DFT results

DFT-r2SCAN predicts that KTlAl₂As₄S₁₀ (P1) has a magnetic moment per atom of 0.0 Bohr magnetons per atom.